Computed values

DFT-r2SCAN gives ZnGa$_{2}$TiO$_{6}$ [I2$_{1}$2$_{1}$2$_{1}$, #24] an E$_{form}$ of -2.36 eV per atom. r2SCAN+rVV10 predicts that Y$_{2}$Sc$_{2}$ZrP$_{3}$ [Pnma, #62] has an E$_{form}$ of -1.32 eV per atom. r2SCAN+U gives CaTi2O4 [Pmmn] an E$_{form}$ of -3.23 eV per atom. DFT-r2SCAN gives ScGeBO5 [P63/mmc] an E$_{form}$ of -2.44 eV per atom.